Computed values

According to r2SCAN+rVV10, the band of the C-H stretch of CH3 bonded to N (mixed with the symmetric C-H stretch of CH3 bonded to N; the 3rd highest in wavenumber of 3 such; 2 modes per cell) at the reacting site after the step N-H* + Hf(NMe2)4 → N-Hf(NMe2)3* + HNMe2 on (0001) face of beta-Si3N4 carrying 6.0 NH2 sites and 6.0 NH sites per nm² (cell area 1.5 nm²) (remark: not checked against measurements; the product may have lower forms) has an absolute IR intensity A per cell (E-field perpendicular to the surface) of 7.2 km/mol.
At the PBEsol level, the band of the symmetric C-H stretch of CH2 bonded to C and N (the lower in wavenumber of 2 such; one mode per cell) at the reacting site after the step O-H* + Hf(NEtMe)4 → O-Hf(NEtMe)3* + HNEtMe on (2×1)-reconstructed Si(100) surface with each dimer capped by one OH and one H and all OH on the same side of the row (cell area 1.2 nm²) (remark: not checked against measurements; the product may have lower forms; rough, from few k-points) shows a total in-plane IR intensity per cell (both components added) of 59 km/mol.
According to PBEsol, the band of the O-H stretch of weakly hydrogen-bonded OH bonded to Si (the lower in wavenumber of 2 such; one mode per cell) at the reacting site before the step O-HfCl3* + N2H4 → O-HfCl2(NHNH2)* + HCl (earlier: HfCl4 binds at O-H and loses Cl as HCl) on α-cristobalite SiO2(101) with 4.9 single silanols per nm² (1.6 nm² cell) (remark: not checked against measurements) has an absolute IR intensity A per cell (E-field perpendicular to the surface) of 130 km/mol.
According to r2SCAN+rVV10, the band of the O-H stretch of OH bonded to two Hf (one mode per cell) at the reacting site after the step O-H* + HfCl4 → O-HfCl3* + HCl on hydroxylated m-HfO2(-111) surface (OH coverage: 2.3 nm⁻² terminal, 2.3 nm⁻² bridging) (cell area 1.3 nm²) (remark: not checked against measurements; the product may have lower forms) has an absolute IR intensity A per cell (E-field perpendicular to the surface) of 1.9 km/mol.